Compound  Space group  Case  Method  Remark  Lowest principal value of the elastic dipole (positive if it expands the crystal) (charge 0) [eV]  Middle principal value of the elastic dipole (positive if it expands the crystal) (charge 0) [eV]  Highest principal value of the elastic dipole (positive if it expands the crystal) (charge 0) [eV]
HfO2  Pca2_1  complex of C at the O position and the O vacancy, minimum-energy geometry along the jump path  PBEsol  a rival form or path lies close; not checked against measurements  -5.3  8.6  13.7
4H-SiC  -  complex of F at the C position and the Si vacancy, most stable configuration of each charge state  r2SCAN  not checked against measurements  0.3  6.0  8.8